First-principles data

Gold at the gallium position in CuAu-I ordered InGaAs2 [P-4m2] (In and Ga in alternate (001) planes (the real alloy is mostly random), charge 0, atom: Ga with 4 As at 2.43 to 2.49 Å, 4.3 Å from the defect) was studied in r²SCAN ΔSCF (remark: such values missed their lab check, which had only other elements; one k-point can split like atoms by about 0.3 eV; less sure, as charge may have moved towards the hole), where its Ga 2p core-level shift (CLS) referenced to the ideal bulk crystal equals -0.17 eV and its screening contribution to the Ga 2p binding-energy shift with respect to the pristine crystal equals -0.04 eV.